Calculated properties

Cd2P3Cl(001) in No. 15, film thickness 15.1 Å; DFT (PBEsol) (remark: doubtful: it includes the strain energy of another functional's geometry); surface energy 0.88 J m-2
PbAu2Na2Ge(010) in No. 8, film thickness 9.3 Å; DFT (r2SCAN) (remark: doubtful: it includes the strain energy of another functional's geometry); surface energy 0.56 J m-2
ordered BaZr0.5Ti0.5O3 in No. 225; DFT (PBEsol); E_f -3.31 eV/atom
AlGaInAs3(11-20) in No. 156, film thickness 4.2 Å; HSE06@PBE; ionization potential (IP) 5.75 eV